Calculated properties

Compound, Symmetry, Case, Method, Remark, Result, experimental value
Si-I, -, "Mg in an interstitial position, in its lowest form at each charge", DFT (r2SCAN), one charge would lose its carrier to a band, (+1/0) defect level above the top of the valence band 0.82 eV; rate of change with pressure of E_T − E_V for the (+1/0) level -13 meV/GPa; pressure derivative of the (+1/0) level depth below the conduction-band minimum -4 meV/GPa, "Si (Fd-3m): defect level below the conduction band = 0.1075 eV (for Mg, donor, interstitial Mg(0))"
adjacent top–bottom S vacancy pair in free-standing monolayer 1T-PtS2, -, -, r²SCAN+rVV10, such values missed their lab check, (+1/0) defect level above the top of the valence band 0.30 eV; (+1/0) defect level below the bottom of the conduction band 1.76 eV; ε(+1/0) − E_vac -6.38 eV; (0/−1) defect level above the top of the valence band 1.65 eV; (0/−1) defect level below the bottom of the conduction band 0.41 eV; ε(0/-1) − E_vac -5.03 eV, -
Bi on W's site in free-standing monolayer 2H-WSe2, -, -, r²SCAN+rVV10, such values missed their lab check, (+1/0) defect level above the top of the valence band 0.02 eV; (+1/0) defect level below the bottom of the conduction band 1.68 eV; ε(+1/0) − E_vac -5.33 eV; (0/−1) defect level above the top of the valence band 0.87 eV; (0/−1) defect level below the bottom of the conduction band 0.83 eV; ε(0/-1) − E_vac -4.47 eV, -
interstitial oxygen in amorphous indium gallium zinc oxide (In:Ga:Zn = 1:3:2), -, "at a site where it rests at charge 0 as a peroxide ion, with O bonded to Ga at 1.89 Å, In at 2.13 Å, and O bonded to Ga at 1.93 Å, In at 2.55 Å", hybrid DFT (HSE06), "a learned potential made the glass; not checked against measurements, and a related check on crystals missed; one site in one model", (0/−2) defect level above the top of the valence band 1.50 eV, -
free-standing single layer of 1T-SnS2 with one adsorbed carbon atom, -, -, rev-vdW-DF2, the same atoms are lower as another defect; such values missed their lab check, (0/−1) defect level above the top of the valence band 1.85 eV; (0/−1) defect level below the bottom of the conduction band -0.37 eV; ε(0/-1) − E_vac -5.09 eV, -
Si2ON2, Cmc2_1, substitutional W on the Si site, hybrid DFT (HSE06), "spin-orbit coupling matters here, and is left out; less sure for a partly filled d or f shell; a charge may not be stable; the host's gap may be too narrow", (0/−1) defect level above the top of the valence band 4.93 eV; (0/−1) defect level below the bottom of the conduction band 1.66 eV; (−1/−2) defect level above the top of the valence band 4.95 eV; (−1/−2) defect level below the bottom of the conduction band 1.65 eV, -
an adatom of Au on the Se face on free-standing monolayer MoSSe (Janus 2H), -, -, rev-vdW-DF2, such values missed their lab check, (+1/0) defect level above the top of the valence band -0.01 eV; (+1/0) defect level below the bottom of the conduction band 1.62 eV; ε(+1/0) − E_vac -5.87 eV; (0/−1) defect level above the top of the valence band 1.17 eV; (0/−1) defect level below the bottom of the conduction band 0.44 eV; ε(0/-1) − E_vac -4.69 eV, -
Al7BN8, Cm, "substitutional Ru on the B site, an ordered alloy", r²SCAN with HSE06 band edges, less sure for a partly filled d or f shell; the host's gap may be too narrow, (+2/+1) defect level above the top of the valence band 0.90 eV; (+2/+1) defect level below the bottom of the conduction band 4.18 eV; (+1/0) defect level above the top of the valence band 2.42 eV; (+1/0) defect level below the bottom of the conduction band 2.66 eV; (0/−1) defect level above the top of the valence band 3.06 eV; (0/−1) defect level below the bottom of the conduction band 2.03 eV, -
Hf on Mo's site beside a vacancy of Te in free-standing monolayer 2H-MoTe2, -, -, r²SCAN+rVV10 + spin-orbit coupling, such values missed their lab check, (−1/−2) defect level above the top of the valence band 1.03 eV; (−1/−2) defect level below the bottom of the conduction band 0.00 eV; ε(-1/-2) − E_vac -3.91 eV, -
YAl3N4, Cm, "substitutional Ni on the Y site, an ordered alloy", r²SCAN with HSE06 band edges, less sure for a partly filled d or f shell; a charge may not be stable; an unsure finite-size correction; the carriers may be the host's own; the host's gap may be too narrow; this method missed its lab check, (+4/+3) defect level above the top of the valence band 0.06 eV; (+4/+3) defect level below the bottom of the conduction band 3.65 eV, -
β-Ga2O3, C2/m, "substitutional Sb on the Ga site, in its lowest form at each charge", DD-r²SCAN, not checked against measurements, (+2/0) defect level above the top of the valence band 4.49 eV; rate of change with pressure of E_T − E_V for the (+2/0) level 30 meV/GPa; pressure derivative of the (+2/0) level depth below the conduction-band minimum 15 meV/GPa, -
macedonite (PbTiO3), -, P in an interstitial position, hybrid DFT (HSE06), a lower state may be missing; the host's gap is unsure; this method missed its lab check, (+3/−1) defect level above the top of the valence band 2.47 eV; (+3/−1) defect level below the bottom of the conduction band 0.67 eV, -